compound & space group & functional & remark & orientationally averaged effective hole mass (harmonic average) [m_0] \\
\hline
ordered BeGeP1.5Sb0.5 & C2, monoclinic & LAK & - & 0.225 \\
Cu2GeS3 & Cmc2_1, orthorhombic & EV93 & doubtful & 0.427 \\